Simulation summary

| Formula | Space group | Method | Average bond length from Pt to its 4 closest atoms [Å] | Average bond length from Ni to its 4 closest atoms [Å] |
|---|---|---|---|---|
| Ni2PtB3 | C2/m | r2SCAN | 2.138 | 2.006 |